DFT results

gas-phase reaction Hf(MeCp)Br3 → Hf(MeCp)Br2 + Br
functional: ωB97M-V//PBE0-D3(BJ)
remark: not checked against measurements
bond dissociation enthalpy at 298 K: 410.3 kJ/mol
Gibbs energy of reaction at 298 K and 1 bar: 367 kJ/mol
Gibbs energy of reaction at 500 K and 1 bar: 336 kJ/mol
Gibbs energy of reaction at 700 K and 1 bar: 306 kJ/mol

the reaction CH2* → CH* + H* on Hf/N-terminated HfN(100)
functional: r2SCAN+rVV10//rev-vdW-DF2
remark: not checked against measurements; the program warned about an electronic state
reaction energy (each species adsorbed separately): 0.66 eV

hexagonal Co (cobalt metal) (P6₃/mmc, #194), unsupported (0001) film with a thickness of 0.4 nm, made, [11-20] transport, 2 ML slab, 300 K
functional: r2SCAN on rescaled PBEsol geometries
remark: not checked against measurements
ballistic conductance per width: 5.62 G₀/nm
ballistic conductance per cross-sectional area: 1.09 ×10¹⁵ S/m²
ratio to the bulk's ballistic conductance per area: 1.03
ratio to the bulk's conductivity (at the same constant relaxation time): 1.16
share of the ballistic conductance in the majority spin channel: 56 %

TiS → Ti + S (gas phase)
functional: PBE0-D3(BJ)//ωB97X-D3(BJ)
remark: not checked against measurements; a ground state's spin is unsure
bond dissociation energy at 0 K: 4.91 eV

reaction Ti(N(CH3)2)4(g) + 3 Al(C2H5)3(g) → Al3Ti(s) + 4 CH3NCH2(g) + 9 C2H4(g) + 13/2 H2(g)
functional: CCSD(T) with measured sublimation enthalpies and rev-vdW-DF2's formation energy of the solid
reaction enthalpy at 298 K: 11.20 eV

single In adatom on uncoated InP(110)
functional: HSE06+D3(BJ)//r2SCAN+rVV10
remark: the same calculation in r2SCAN+rVV10 missed its lab check on metal adatoms
adsorption energy from the free atom (negative if bound): -2.115 eV

rutile SnO2 (P42/mnm), Zn on Sn's site, charge -2
functional: r²SCAN
remark: such values missed their lab check, which had only other elements
initial-state Sn 3d binding-energy shift from the perfect crystal (mean over 2 atoms 3.1 Å from the defect's centre): -0.98 eV
initial-state Sn 3d binding-energy shift from the perfect crystal (mean over 3 atoms 3.7 Å from the defect's centre): -0.74 eV

gas-phase dissociative electron attachment e⁻ + SiMe2(OSiMe3)2 → (CH3)2SiOSi(CH3)2OSi(CH3)3 + CH3⁻, parent molecule: octamethyltrisiloxane
functional: ωB97M-V//ωB97X-D3(BJ)
remark: not checked against measurements
thermochemical threshold energy at 0 K: 4.05 eV

α-quartz SiO2 (P3221), interstitial O, net spin 0 μB at charge 0 and 1 μB at charge -1
functional: DD-r2SCAN + one-dimensional multiphonon theory with HSE06 coupling
remark: a lower electronic state was found; one vibration describes it poorly; other routes probably dominate; such values missed their lab check badly, and real capture can be far faster
direct multiphonon capture cross-section at 300 K (electron capture at charge 0): 4.8e-20 cm²
direct multiphonon capture cross-section at 300 K (hole capture at charge -1): 2e-17 cm²

amorphous Al₂O₃ with 7.2 OH/nm², tetrakis(dimethylamido)hafnium adsorbed on a full inhibitor layer of ethanol (bound by EtOH + OH* → C2H5O* + H2O; 5.4 per nm²), less one molecule per cell,, 1.11 nm² supercell
functional: rev-vdW-DF2//r2SCAN+rVV10
remark: not checked against measurements; one patch of a glass that a learned potential made; the slab has a lower form
molecular adsorption energy (negative if bound): -0.77 eV

*AlH(CH₂CHCH₂) → *Al(CH₂CHCH₂) + *H on the Al/Ir-terminated IrAl(110) facet
functional: optB88-vdW//rev-vdW-DF2
remark: the same calculation in rev-vdW-DF2 missed its lab check
activation barrier from the adsorbed reactant: 0.18 eV

clean Si(100)-p(2×2) with buckled dimers, C atom (in C4F6, which has no bond to the surface; bonded to F and 2 C; one of 2 alike) of reacted octafluorocyclobutane (split into C4F6 (with no bond to the surface) and 2 × F (on Si)), surface concentration Γ = 0.85 nm⁻²
functional: r2SCAN+rVV10
remark: other products may be lower
bond length C-F: 1.30 Å
shortest bond length C-C: 1.34 Å
longest bond length C-C: 1.50 Å
height above the adsorbate-free surface's top heavy atom: 3.7 Å

H/AlN(0001), reaction Mg(C5H5)2(g) + H* → MgC5H5* + C5H6(g) (exchange with a surface group; the molecule's C atom bonds to the surface group's H atom, and the rest of the molecule stays on the surface) at a surface Al atom, H on 3 of every 4 surface atoms, 1.00 nm² slab cell
functional: r2SCAN+rVV10
remark: not checked against measurements; other bonds change too
overall barrier (largest rise from any state to a later one, desorption included): 3.57 eV

Si₃N₄ (trisilicon tetranitride), N primary knock-on atom (PKA), β-Si₃N₄ type, PKA site: off 3-fold axes, CN = 3 (Si), cell: 182 atoms, 0 K, PKA direction: [-0.03 -0.1 0.13 1], angle to a PKA→neighbor bond vector = 60°, impact parameter b = 0.3 Å for Si at 3.4 Å along the recoil direction, E_PKA = 56.3 eV, one trajectory
functional: HSE06 on r2SCAN geometries
remark: not checked against measurements
energy stored in the relaxed damage: 10.79 eV

process IrClBr₃(g) + e⁻ → IrBr₃(g) + Cl⁺(g) + 2e⁻
functional: CCSD(T)//ωB97X-D3(BJ)
remark: not checked against measurements; a ground state's spin is unsure
thermochemical threshold energy at 0 K: 15.10 eV

[WF₆(OH)]- (solvent: water), capped octahedral, singlet
functional: B3LYP-D4/C-PCM with no outer waters
highest harmonic wavenumber: 3740 cm-1

wurtzite zinc monoxide (P6₃mc, #186), interstitial Ru (Ruᵢ)
functional: r2SCAN with HSE06 band edges
remark: a lower state may be missing; an unsure finite-size correction; such peaks were too low in GaN
emission peak if radiative (electron capture at charge +3): 0.80 eV

SiI adsorbed on the Si-terminated NiSi₂(111) surface
functional: rev-vdW-DF2
remark: this method missed its lab check
formation energy (against SiH4(g), HI(g) and H2(g)): -1.11 eV

Mo(110) clean surface, reaction MoCl4* → MoCl3* + Cl* (further dissociation; following MoCl5 → MoCl4* + Cl*; the grafted Mo is bonded to four Mo of the surface), 1.12 nm² surface cell
functional: RPBE//r2SCAN+rVV10
remark: not checked against measurements; other bonds change too
reaction energy: -0.44 eV

monoclinic HfZrO₄ (hafnium zirconate) (Pc, #7), oxygen–hafnium divacancy (V_O–V_Hf), polar orthorhombic phase, Hf and Zr in alternate (001) planes, charge -3, spin 1/2, on the O site with 2 Hf and 1 Zr at a mean 2.11 Å, about C1 symmetry, nucleus: Zr with 6 O at 2.02 to 2.28 Å, with the most spin
functional: r2SCAN on HSE06 geometries
remark: hardly checked against measurements for such a metal; the orbital term is left out, and may be large; the isotropic part lacks core polarization; in a test radical the isotropic part was over 25% off the all-electron value
axial ⁹¹Zr hyperfine coupling b (A∥ = a + 2b): -11.9 MHz

an O vacancy near the interface of nitrided SiO2 on the polar faces of 4H-SiC, 3.0 Å into the amorphous SiO2 from interface 1, the Si face, (0001), of 4H-SiC against nitrided SiO2, at a site bonded to 2 Si
functional: HISS
remark: one site in one model; a metastable level in HSE06; a lower state of another sort isn't counted; the same calculation in HSE06 missed its lab check
transition level above valence band of 4H-SiC (+2/+1): 1.49 eV

N vacancy near the interface of SiO₂ on the polar faces of GaN, 5.9 Å deep in GaN from interface 2, the N-polar (000-1) face of GaN in contact with SiO₂, 4-fold Ga coordinated
functional: HSE06
remark: one site in one model; this method missed its lab check
vertical level above valence band of GaN (charge 0 to -1): 3.80 eV
relaxation energy after the vertical transition (charge 0 to -1): 0.70 eV
vertical level above valence band of GaN (charge -1 to 0): 2.33 eV
relaxation energy after the vertical transition (charge -1 to 0): 0.78 eV
mass-weighted displacement ΔQ between the charge states (0/-1): 3.1 amu^½ Å

CH₃NCH adsorption on Ni-terminated δ-Ni₂Si(100), axes ordered b < a < c
functional: rev-vdW-DF2
net Bader charge on the adsorbate: -0.30 e
work function change on adsorption (one adsorbate per 1.05 nm²): -0.56 eV
highest harmonic wavenumber of the adsorbate: 3000 cm-1

gas-phase reaction CF2CCHCCF → CF2CCCCF + H
functional: a collision-limit estimate on CCSD(T)//PBE0-D3(BJ) with Lindemann falloff
remark: not checked against measurements
log10 of an upper bound on the rate constant in s⁻¹ (300 °C, in 100 Pa of N2): -15.0